We ran ωB97M-V without VV10//ωB97X-D3(BJ) on gaseous In(OMe)2 (name: dimethoxoindium) (remark: not checked against measurements) and found that its average static electronic dipole polarizability is 12.4 Å³. We ran DFT (PBEsol) on Mo_2/1T-PtSe2 (monolayer) (no chemical reaction with the support) (remark: the same calculation in r2SCAN+rVV10 missed its lab check; rests on an intact structure that is metastable against reacting with the surface) and found that its energy of the heaped or upright form less the flat-lying form is 0.54 eV. We ran r2SCAN meta-GGA on a H interstitial next to substitutional Mg on the Si site in 4H-SiC (4H polytype, charge -1, Cs symmetry, local vibrational mode: the 3rd highest of 3, a bend or wag of H across its bond to C, in a phonon gap) (remark: its lab check passed, but had no case like this) and found that its harm. freq. is 704 cm-1. When an isolated neutral Be–N atom pair (lowest-energy state found, zero impact parameter, as a function of c.m. collision energy) is calculated with scalar-relativistic PBE0 (remark: not checked against measurements), the closest-approach distance at 1 eV is 1.127 Å, the closest-approach distance at 3 eV is 1.050 Å, the closest-approach distance at 10 eV is 0.912 Å, the closest-approach distance at 30 eV is 0.732 Å, the closest-approach distance at 100 eV is 0.4733 Å and the closest-approach distance at 300 eV is 0.3049 Å.